DFT results

According to r2SCAN, Ir2Mo(001) (I41/amd, no. 141) (t_film = 17.3 Å) has an average nearest-neighbour interatomic distance of 2.682 Å, a geometric slab thickness excluding atomic radii of 15.37 Å and a smallest interatomic separation of 2.629 Å.

According to r2SCAN, RhZnLaGe2(100) (I-4m2, no. 119) (t_film = 8.3 Å) has an average nearest-neighbour interatomic distance of 2.575 Å, a geometric slab thickness excluding atomic radii of 6.838 Å and a smallest interatomic separation of 2.453 Å.